Simulation summary

We ran r²SCAN on Y2Rh3Ge in P63/mmc and found that its formation energy is -0.9 eV/atom.